rhombohedral Ge13Si in R3, #146 / PET-OMAD-S (machine-learned potential) / modulus of rigidity (Hill average): 40.51 GPa / modulus of elasticity (Hill average): 100.9 GPa / elastic constant C11: 125.9 GPa / elastic constant C12: 39.63 GPa / elastic constant C13: 32.34 GPa / elastic constant C33: 133.3 GPa